First-principles data

We ran DFT-r2SCAN on In substituting for Cd in MgCdZn2O4 in P2/m (1 in 4) and found that its a is 5.362 angstrom, its b is 3.113 angstrom, its unit-cell parameter c is 5.410 angstrom, its average nearest-neighbor distance at the 6-coordinate dopant site is 2.190 angstrom and its relative variation of the volume per atom is 1.200 %. We ran DFT-r2SCAN on Rb4Hg2O in C2/m, no. 12 and found that its shortest interatomic distance is 2.696 angstrom. We ran DFT-HSE06 on the (11-20) surface of Rb2RhF6 in P-3m1 (8.8 Å film) and found that its net magnetization is 0.11 μ_B/atom. When the PdZn3 (100) surface in I4/mmm, no. 139 (3.7 Å slab) is calculated with optB88-vdW, the work function Φ is 4.47 eV. We ran DFT-PBEsol on the FrLuS2 (11-20) surface in P63/mmc, no. 194 (6.0 Å slab) and found that its ionization potential (IP) is 3.78 eV. When Zn substituting for Ge in GeSe2 in I-42d (1 in 10) is calculated with PET-OMat-S (machine-learned potential), the energy of substitution is 0.94 eV. When Y3PAs2 in C2/m is calculated with DFT-HSE06, the average DOS within approximately ±0.4 eV of the Fermi level is 0.068 states/eV per atom. We ran r2SCAN+SOC on neutral interstitial He (He_i) in PdAg2GaF6 in P-1, no. 2 (supercell of 30 atoms) (remark: doubtful: the average over energy may be far from the value at the Fermi level itself, and can even change the other way) and found that its average DOS within approximately ±0.4 eV of the Fermi level is 0.265 states/eV per atom. We ran SevenNet-0 (machine-learned potential) on the RuTlF6 (11-20) surface in R-3m, no. 166 (11.5 Å slab) and found that its γ_surf is 0.08 J/m^2. When chalcopyrite AgAlTe2 is calculated with MVS, the calculated largest E_g near the Fermi energy is 2.677 eV and the calculated ε(lowest unoccupied) − ε(highest occupied) is 2.677 eV. In experiments on AgAlTe2 (I-42d), the band gap is 2.27 eV (chalcopyrite, direct). We ran MGGAC on the InGaAs2 (010) surface in Pmc21, no. 26 (21.6 Å slab) and found that its ionization potential (IP) is 5.39 eV. When Be at the Sn position (Be_Sn) in IrSn2 in Fm-3m, no. 225 (3.12% Be-doped) is calculated with DFT (LDA), the average DOS within approximately ±0.4 eV of the Fermi level is 0.487 states/eV per atom. When GaAl4P2Sb3 in Cm, no. 8 is calculated with OFR2, the average electron effective mass is 0.33 m0. When Ge at the Al position (Ge_Al) in MnAlF5 in Cmcm, no. 63 (on 1 of 6 sublattice sites) is calculated with DFT-PBEsol (remark: doubtful: two programs disagree under PBEsol), the energy of substitution is 6.28 eV. When a neutral Cd vacancy (site 2 of 4) in Cd4Zn3S6Se in R3m (42-atom cell) is calculated with GAM (remark: doubtful: the moment doesn't fit the electron count, so bands are partly filled on this k-mesh), the total spin magnetic moment of the cell is 0.535 μ_B and the maximum local spin moment is 0.092 μ_B. We ran DFT (LDA) on NbSnS2Se2 in P-3m1, no. 164 and found that its average DOS within approximately ±0.4 eV of the Fermi level is 0.323 states/eV per atom.